First-principles data

L12 Fe3Ga(111) surface [Pm-3m], 6.2 Å film / GGA-PBEsol / magnetic moment: 1.8 μB per atom
copper chromium disulfide (CuCrS2) [R3m], (11-20) slab, 3.5 Å film / GGA-PBEsol / magnetic moment: 0.8 μB per atom
B2 FeRh [Pm-3m] / GGA-PBEsol / magnetic moment: 2.1 μB per atom; vs measured: saturation moment per atom 1.85 μB (CsCl-type, polycrystal, 52.0 at.% Rh; high-temperature ferromagnetic phase, extrapolated to 0 K, magnetization)
IrV, (110)-oriented slab, about 8 Å thick, with Rh for the outermost Ir / GGA-PBE / magnetic moment: 0.0 μB per atom
InMnNi2(110) surface [Fm-3m], 8.6 Å film / GGA-PBE / magnetic moment: 1.1 μB per atom
alpha-titanous chloride [R-3] / WC / magnetic moment: 0.2 μB per atom
AlCo2Ti(110) surface [P4/mmm], 4.2 Å film / GGA-PBE / magnetic moment: 0.0 μB per atom
CoCu [P-6m2], (11-20) surface, 7.4 Å film / GGA-PBEsol / magnetic moment: 0.8 μB per atom
HfNbO8TiV [Pm] / GGA-PBEsol / magnetic moment: 0.2 μB per atom
nickel monoaluminide (NiAl), (110)-oriented slab, about 12 Å thick, with Fe for the outermost Al / GGA-PBE / magnetic moment: 0.6 μB per atom
WVO4 [Cmmm], (100) surface, 6.6 Å film / GGA-PBE / magnetic moment: 0.2 μB per atom
TiClF [P63/mmc] / r²SCAN / magnetic moment: 0.4 μB per atom